Simulation summary

Calculations on an unsupported (110) thin film of I41/amd anatase TiO₂ with a thickness of 12 metal-atom layers (with 3 H2O taken up on each face per 25 Å² cell) with HSE06 on r2SCAN+rVV10 geometries (remark: not checked against measurements; these methods wrongly put other TiO2 phases below rutile) yield an energy relative to the bulk rutile (P42/mnm) phase and free H2O at 0 K of -235.6 meV per cation and an energy of the crystal that it was cut from relative to the bulk rutile (P42/mnm) phase of -91.7 meV per cation.
With LDA on r2SCAN+rVV10 geometries, we obtain for a free-standing α-PbO₂-type (Pbcn) GeO₂(100) slab with 6 cation layers (indexed on a 4.3 × 5.3 × 4.8 Å cell, with 1 H2O taken up on each face per 25 Å² cell) (remark: not checked against measurements) an energy relative to the bulk rutile (P42/mnm) phase and free H2O at 0 K of 194.0 meV per cation and an energy of the crystal that it was cut from relative to the bulk rutile (P42/mnm) phase of 91.3 meV per cation.